Simulation summary

[r2SCAN+rVV10] Ti0.4Nb0.11Bi0.08Te0.41Ox glass (remark: a learned potential made the glass; this method failed its lab check; its conductivities tend to be low): AF thermal conductivity at 100 K = 0.331 W/m·K, AF thermal conductivity at 150 K = 0.457 W/m·K, AF thermal conductivity at 200 K = 0.549 W/m·K, AF thermal conductivity at 250 K = 0.617 W/m·K, AF thermal conductivity at 400 K = 0.730 W/m·K, AF thermal conductivity at 500 K = 0.767 W/m·K
[r2SCAN+rVV10] Ge–Si–Sb–Te glass (36 at.% Ge, 17 at.% Si, 16 at.% Sb and 31 at.% Te) (remark: a learned potential made the glass): harmonic heat capacity at 100 K = 0.187 J g⁻¹ K⁻¹, harmonic heat capacity at 150 K = 0.223 J g⁻¹ K⁻¹, harmonic heat capacity at 200 K = 0.242 J g⁻¹ K⁻¹, harmonic heat capacity at 250 K = 0.253 J g⁻¹ K⁻¹, harmonic heat capacity at 300 K = 0.260 J g⁻¹ K⁻¹, harmonic heat capacity at 400 K = 0.267 J g⁻¹ K⁻¹
[r2SCAN+rVV10] amorphous Ta52Ti21Ge20Hf7 oxide (remark: a learned potential made the glass): harmonic heat capacity at 100 K = 0.148 J g⁻¹ K⁻¹, harmonic heat capacity at 150 K = 0.220 J g⁻¹ K⁻¹, harmonic heat capacity at 200 K = 0.277 J g⁻¹ K⁻¹, harmonic heat capacity at 250 K = 0.320 J g⁻¹ K⁻¹, harmonic heat capacity at 300 K = 0.353 J g⁻¹ K⁻¹, harmonic heat capacity at 400 K = 0.397 J g⁻¹ K⁻¹
[r2SCAN+rVV10] Zn0.74In0.13W0.13Ox glass (remark: a learned potential made the glass): average Z*(In) = 3.28 e, average Z*(O) = -2.05 e, average Z*(W) = 5.38 e, average Z*(Zn) = 2.16 e